DFT results

We ran DFT-r2SCAN on diffusion of the Si self-interstitial along the coincidence interface of B20 CoSi(001) with Ti(0001) (matched at 6:15 surface cells, rotated by 0°, Ti strained by 3.4% and -0.5%) (remark: this method missed its lab check; an idealized interface; metastable, as the host can rebuild around the defect; the host has moments that may be an artifact; not relaxed in its magnetic state; the defect's lowest form includes an antisite, and might come apart; r2SCAN probably overstates its magnetism; the interface was relaxed in a higher electronic state) and found that its defect segregation energy with respect to bulk CoSi (negative = bound) is -5.92 eV.